{"compound": "InGaAs₂", "space_group": "P4/nmm", "method": "OFR2", "remark": "doubtful: it includes the strain energy of another functional's geometry", "E_form [eV atom⁻¹]": 0.0}
{"compound": "Al₂ZnSnN₄", "space_group": "Pm", "system": "same cell size and shape as Sc₂ZnSnN₄", "method": "HSEsol", "computed minimum direct band gap [eV]": 1.643}
{"compound": "Zn₃SSe₂", "space_group": "P3m1", "method": "hybrid DFT (HSE06)", "computed minimum direct band gap [eV]": 2.462}
{"compound": "MgZn₂S₃", "space_group": "P31m", "method": "DFT (PBEsol)", "lowest Γ-point phonon frequency excluding acoustic modes (imaginary reported as negative) [cm^-1]": 71.03, "direction-averaged lattice contribution to the thermal conductivity at room temperature [W/m-K]": 13.43, "κ_lat ⊥ c at room temperature [W/m-K]": 13.49, "c-axis phonon thermal conductivity κph at room temperature [W/m-K]": 13.29, "mean κ_lat of the monoisotopic crystal at room temperature [W/m-K]": 13.84}
{"compound": "Cd₂HgSe₃", "space_group": "Cc", "system": "+1.5% equibiaxial strain in (001)", "method": "DFT (PBEsol)", "remark": "without LO-TO splitting", "highest optical phonon frequency at Γ [cm^-1]": 183}
{"compound": "Ti₂S₂SeTe", "space_group": "P3m1", "method": "BEEF-vdW", "DOS near EF (about ±0.2 eV) [states/eV per atom]": 0.436}
{"compound": "LiFeZrSnO₆", "space_group": "R3", "method": "DFT (PBEsol)", "remark": "not the ground state", "magnetization M [μB/atom]": 0.5}
{"compound": "In2TlAl2Sb5", "space_group": "Imm2", "system": "at 1.5 GPa", "method": "r2SCAN0", "computed minimum direct band gap [eV]": 1.433}
{"compound": "Sc3GaO", "space_group": "Pm-3m", "method": "DFT (PBEsol)", "DOS near EF (about ±0.4 eV) [states/eV per atom]": 0.616}
{"compound": "BaPbHf₂O₆", "space_group": "Imm2", "method": "SG4", "hole effective mass mh* harmonically averaged over directions [m₀]": 1.110}
{"compound": "RbK₄CuSb₂", "space_group": "R3̄m", "method": "hybrid DFT (HSE06)", "remark": "without LO-TO splitting", "highest optical phonon frequency at Γ [cm^-1]": 233}
{"compound": "Mg₂CdZnO₄", "space_group": "P4̄m2", "method": "PET-OMat-S (machine-learned potential)", "cell volume per atom [Å^3/atom]": 13}
{"compound": "chalcopyrite copper indium ditelluride", "method": "DFT (PBEsol)", "bulk modulus K [GPa]": 51, "expt.": "bulk modulus = 45.4 GPa (chalcopyrite)"}
{"compound": "hcp elemental iron", "system": "+1.5% (112̄0) biaxial strain, out-of-plane dimension fixed", "method": "EAM (force field)", "remark": "without LO-TO splitting", "highest optical phonon frequency at Γ [cm^-1]": 172}
{"compound": "NiAs-type niobium(II) sulfide", "space_group": "P6₃/mmc", "system": "-1.5% equibiaxial strain in (101̄0)", "method": "HISS", "remark": "without LO-TO splitting", "highest optical phonon frequency at Γ [cm^-1]": 414}
{"compound": "InAl₄As₂Sb₃", "space_group": "Cm", "system": "[010] axis strained by +2%, remaining dimensions unchanged", "method": "DFT (PBEsol)", "lowest Γ-point phonon frequency excluding acoustic modes (imaginary reported as negative) [cm^-1]": 41.98}